Computed values

At the r2SCAN level, monoclinic La$_{4}$Cu$_{2}$Ag$_{5}$ in #10 shows a unscreened plasma energy of free electrons of 3.43 eV, a least unscreened plasma energy over polarisations of 3.16 eV, a lowest plasmon of 10.77 eV, a plasmonic quality −ε1/ε2 at 633 nm of 0.59, a sunlight absorbed by an opaque piece of 37 % and a daylight through a 10 nm film of 40 %.